Compound; Symmetry; System; Theory; Remark; Result
Mn3Al2Ge; Cmmm; -; DFT (r2SCAN); -; mean E_vac for a set of vacancies 0.88 eV
FeB-type titanium monosilicide; -; (211) face; DFT (r2SCAN); -; work function 4.07 eV
Ba16Cu31InO32; C2/m; (201) surface; DFT (r2SCAN); -; specific surface energy 0.68 J m⁻²
SrPt2As2; P21/c; (21-2) surface; r²SCAN+rVV10; -; work function 4.03 eV
monoclinic AlAs₃O₆; Cc; -; hybrid DFT (HSE06); -; calculated electronic band gap 5.11 eV
orthorhombic InAsSe; Pnma; -; HSE06+D3; -; net magnetic moment μ 0.00 μB per atom
rhombohedral CdAl₄Sb₄S; R3m; -; DFT (r2SCAN); -; "mass per unit volume 4.29 g/cc; ΔE vs. competing phases 9 meV atom⁻¹; crystal binding energy relative to isolated atoms 3.24 eV per atom"
triclinic intermetallic Ni₂Ir₁₃; P-1; -; DFT (r2SCAN); the magnetic order is undecided; net magnetic moment μ 0.12 μB per atom
tetragonal barium scandium bismuth oxide BaSc₂Bi₂O; P4/mmm; -; DFT (r2SCAN); -; net magnetic moment μ 0.00 μB per atom
tetragonal intermetallic MoRu₄Ga₃; I4/mmm; (100) face; DFT (r2SCAN); -; CO adsorption energy (r2SCAN) -2.175 eV
cubic titanium cobalt boride Ti₂Co₂₁B₆; Fm-3m; (111) face; RPBE; -; "RPBE ΔE_ads(*H) -0.36 eV; CH₃ adsorption energy (RPBE) 0.72 eV; RPBE adsorption energy of H relative to that of CH₃ -1.08 eV"
tetragonal lithium indium oxide; I4₁/amd; -; derived from HSE06, and from the study of doping limits (r²SCAN, against HSE06's band edges); -; Fermi energy range ΔEF between the two doping limits 2.14 eV